## amorphous WO3 with 4.1 OH per nm² (a model of tungsten's native oxide), carrying the product of O-H* + Ru(dmbd)(CO)3 → O-Ru(CO)3(dmbd·H)*, reaction Ru(CO)3(dmbd·H)* + H2 → RuH(CO)3(dmbd·H)* + H* (with that H on an atom that held the fragment), 1.46 nm² cell
optB88-vdW//r²SCAN+rVV10 results
remark: not checked against measurements; an unconfirmed saddle; one patch of a glass that a learned potential made
ΔE‡ (from the adsorbed state): 1.18 eV
transition-state energy referenced to the reactants at infinite separation: 1.03 eV

## clean Ru(101̄0), reaction C5H14NSi* → CH2* + C4H12NSi* at a full inhibitor layer of (dimethylamino)trimethylsilane (bound by SiMe3(NMe2) → SiC5H14N* + ½ H2; 2.2 per nm²), 0.92 nm² cell
optB88-vdW//r²SCAN+rVV10 results
remark: r2SCAN+rVV10 missed its lab check on layers' densities and losses; its electronic state is in doubt; r2SCAN+rVV10's magnetism here may be an artefact
activation energy Ea: 0.28 eV

## dimerized Si(100)-(2×1) slab bearing one NH₂ per dimer along one side of the row and one H per dimer along the other, reaction Si-H* + MoOCl4 → Si-MoOCl3* + HCl, 1.18 nm² cell
optB88-vdW//r²SCAN+rVV10 results
remark: r2SCAN+rVV10 missed its lab check on barriers; an electron probably moves on adsorption
ΔE‡ (from the adsorbed state): 1.09 eV

## hydrogen-passivated Si₀.₅Ge₀.₅(100)-(2×1) surface with a single H on every dimer atom, reaction Ge-H* + RuO4 → Ge-(RuO4·H)*, 1.22 nm² cell
r²SCAN+rVV10 results
remark: this method missed its lab check on barriers; a lower, reacted state exists; one random arrangement of the alloy
ΔE‡ (from the adsorbed state): 0.09 eV

## clean (100) surface of TiN, reaction Ru(tmm)(CO)3 → Ru(tmm)(CO)2* + CO* (Ru(tmm)(CO)3 = tricarbonyl(trimethylenemethane)ruthenium) at a full inhibitor layer of isopropanol (bound by iPrOH → C3H7O* + ½ H2; 5.0 per nm²), less one molecule per cell,, 1.78 nm² cell
optB88-vdW//r²SCAN+rVV10 results
remark: not checked against measurements; from a constrained structure, not a true saddle; its electronic state is in doubt; the top may be a constrained point on the way into the layer
ΔE‡ (from the adsorbed state): 1.42 eV

## amorphous HfO2 with 6.7 OH per nm², reaction O-H* + Y(MeCp)3 → O-Y(MeCp)2* + MeCpH (Y(MeCp)3 = tris(methylcyclopentadienyl)yttrium) at a full inhibitor layer of butanethiol (bound by BuSH + OH* → C4H9S* + H2O; 3.3 per nm²), 1.19 nm² cell
optB88-vdW//r²SCAN+rVV10 results
remark: not checked against measurements; a spectator ligand has slipped on or left its metal; a surface atom is drawn up, over an unknown barrier; an unconfirmed saddle; crowded by its periodic images; one patch of a glass that a learned potential made
ΔE‡ (from the adsorbed state): 2.06 eV

## Mo(110), with half a layer of O in threefold hollows (2×1), reaction Ru(tmm)(CO)3 → Ru(CO)3* + tmm* (Ru(tmm)(CO)3 = tricarbonyl(trimethylenemethane)ruthenium), 1.12 nm² cell
r²SCAN+rVV10 results
remark: this method missed its lab check on barriers; a lower, reacted state exists; crowded by its periodic images
ΔE‡ (from the adsorbed state): 0.45 eV

## amorphous Si3N4 with 4.3 F and 4.3 NH per nm², reaction F* + Hf(NEtMe)4 → NEtMe* + HfF(NEtMe)3 (Hf(NEtMe)4 = tetrakis(ethylmethylamido)hafnium), 1.16 nm² cell
rev-vdW-DF2//r²SCAN+rVV10 results
remark: r2SCAN+rVV10 missed its lab check on barriers; crowded by its periodic images; its edge-sharing tetrahedra may be unusually reactive; one patch of a glass that a learned potential made; the slab has a lower form
ΔE‡ (from the adsorbed state): 0.95 eV
transition-state energy referenced to the reactants at infinite separation: -0.15 eV